## bare (0001)-oriented ruthenium surface, surface Ru atom (bonded to H and 9 Ru, and to B of the adsorbate; level with the adsorbate-free surface's top heavy atom; one of 3 alike) beside intact adsorbed BH3, adsorbed at an areal density of 0.99/nm²
r²SCAN on r²SCAN+rVV10 geometries results
ground-state partial charge on Ru from Bader analysis: 0.01 e
Bader charge of Ru with the core hole (hole charge included): -0.28 e

## clean RuAl(110) slab, surface Ru atom (bonded to 6 Al and 4 Ru, and to C of the adsorbate; 0.1 Å above the adsorbate-free surface's top heavy atom; one of 2 alike) beside reacted Mo(CO)6 (split into C5MoO5 (on Al and Ru) and CO (on Al and Ru)), adsorbed at an areal density of 1.00/nm²
r²SCAN on r²SCAN+rVV10 geometries results
remark: other products may be lower
ground-state partial charge on Ru from Bader analysis: -1.52 e
Bader charge of Ru with the core hole (hole charge included): -1.40 e
spread of initial-state Ru 3d5/2 binding-energy shifts over like sites (maximum minus minimum): 0.16 eV

## lone Ru atom on free-standing graphene with a 4-vacancy cluster comprising one C site and its three adjacent sites, at its adsorption site
r²SCAN+rVV10 results
Bader charge on the Ru atom: 0.85 e
nearest-neighbour Ru–C distance: 2.05 Å

## cubic ZrN (Fm-3m, no. 225), diffusion of interstitial ruthenium
r2SCAN meta-GGA results
ruthenium Bader net charge in the minimum-energy state: -0.14 e
local magnetic moment on Ru in the most stable configuration: 0.0 μB
relaxation volume in the lowest-energy state: 23.1 Å^3
closest Ru-N contact in the lowest-energy structure: 2.05 Å
closest Ru-Zr contact in the lowest-energy structure: 2.18 Å